crystal, space group, case, method, remark, surface energy σ [J/m^2]
TiSi, Cmmm, "(100) surface, 5.5 Å film", vdW-DF-cx, doubtful: it includes the strain energy of another functional's geometry, 2.0
AgCu2Sn(11-20) surface, "P-6m2, no. 187", 4.1 Å thick layer, rev-vdW-DF2, doubtful: it includes the strain energy of another functional's geometry, 0.9